## Mo (110) on a Nb2C (01−12) (anti-CdI2 structure) substrate
r2SCAN+rVV10 results
separation work: 4.05 J/m2
work of adhesion (capped at twice the metal surface energy): 4.05 J/m2
contact angle θ: 78 degrees
interfacial spacing d: 1.93 Å

## Zn substituting for Al, Ga or In at the In0.5Al0.5P/In0.5Ga0.5P(001) interface, impurity sheet density 1.55×10¹⁴ cm⁻²
hybrid DFT (HSE06) results
energy at the Ga site in bulk In0.5Ga0.5P relative to the main interface site: -0.03 eV
energy on the Ga site in the fourth atomic layer of In0.5Ga0.5P relative to the main interface site: 0.00 eV
solute energy relative to the main interface site (substituted for Ga, second atomic layer on the In0.5Ga0.5P side): 0.03 eV
energy at the Al site in bulk In0.5Al0.5P relative to the main interface site: 0.15 eV

## WS2 (0001) [P63/mmc] with a PdAs2 (111) [Pa-3] overlayer
r2SCAN+rVV10 results
remark: this method failed a lab check: work of separation
ideal work of separation (W_sep): 0.59 J/m2

## Y4C5 (010) [Pbam] contact to BaMoO4 (101) [I41/a]
r2SCAN+rVV10 with HSE06 band edges results
remark: this method failed a lab check: a barrier's change between two metals on one substrate
electron barrier height: 0.35 eV
hole barrier height: 5.17 eV

## crystalline Tc3Al electrode on a-HfO2
DFT (r2SCAN) results
remark: a learned potential made the glass; this method failed its lab check
effective workfunction Φ_eff: 4.149 eV

## Si2N2O (110) [Cmc21] with a Ti3Ge (110) [I-4] overlayer
r2SCAN+rVV10 results
remark: this method failed a lab check: work of separation
ideal work of separation (W_sep): 2.74 J/m2

## phosphorus replacing germanium at the interface between PdGe(001) and Ge(111), impurity sheet density 1.2×10¹⁴ cm⁻²
hybrid DFT (HSE06) results
remark: an idealized interface; the same calculation in r2SCAN failed its lab check
electron barrier height: 0.57 eV
ΦBp: 0.18 eV

## Sc2Se3 (001) [Fddd] with a ScPd3 (110) [Pm-3m] overlayer
r2SCAN+rVV10 results
remark: this method failed a lab check: work of separation
ideal work of separation (W_sep): 2.01 J/m2